* MnFePd<sub>6</sub> [P4/mmm]: r2SCAN meta-GGA electric field gradient V<sub>zz</sub> at Mn 0.24 ×10²¹ V/m², Mn quadrupolar asymmetry parameter η<sub>Q</sub> 0.00, modulus of the manganese nuclear quadrupole coupling e²Qq/h 1.95 MHz, max. NQR freq. (Mn) 0.585 MHz, electric field gradient V<sub>zz</sub> at Fe -0.26 ×10²¹ V/m², Fe quadrupolar asymmetry parameter η<sub>Q</sub> 0.00
* RbKIn2O2 [Cm]: r2SCAN meta-GGA computed bandgap energy 0.83 eV
* EuBrCl [Pnma]: r²SCAN+rVV10 modulus of the bromine nuclear quadrupole coupling e²Qq/h 41.1 MHz, max. NQR freq. (Br) 20.5 MHz, electric field gradient V<sub>zz</sub> at Cl 2.43 ×10²¹ V/m², Cl quadrupolar asymmetry parameter η<sub>Q</sub> 0.15, modulus of the chlorine nuclear quadrupole coupling e²Qq/h 4.80 MHz, max. NQR freq. (Cl) 2.41 MHz
* Ba2CaUO6 [C2/m]: r²SCAN shifted to the HSE06 gap threshold energy for direct absorption of 1 per micrometer 4.81 eV, computed offset of the absorption onset above the band gap 0.69 eV, threshold energy for direct absorption of 10 per micrometer 5.08 eV, direct optical absorption coefficient α at λ = 589 nm 0.00 per μm, theoretical maximum power conversion efficiency of a 0.5 μm thick solar cell from direct absorption 0.0 %
* MnPtAl [P6<sub>3</sub>/mmc]: r2SCAN meta-GGA mean Bader effective charge Q<sub>B</sub> of Mn 0.76 e, mean Bader effective charge Q<sub>B</sub> of Pt -2.67 e, mean Bader effective charge Q<sub>B</sub> of Al 1.91 e
* CsNa<sub>2</sub>CrH<sub>6</sub> [Pnnm]: HSE06 hybrid DFT computed bandgap energy 4.02 eV
* Y6Ru5Pt [Immm]: r2SCAN meta-GGA real dielectric function ε<sub>1</sub>(633 nm) -3.9, ε″(633 nm) 11
* SrP2 [P21/c]: r2SCAN meta-GGA mean Sr Bader volume 19.5 Å^3, mean P Bader volume 27.0 Å^3